Calculated properties

BaHg$_{2}$O$_{2}$Cl$_{2}$ (#127); r²SCAN; elastic constant (C11) 56.7 GPa; elastic constant (C12) 50.3 GPa; elastic constant (C13) 39.9 GPa; elastic constant (C33) 64.3 GPa; elastic constant (C44) 23.9 GPa; elastic constant (C66) 24.6 GPa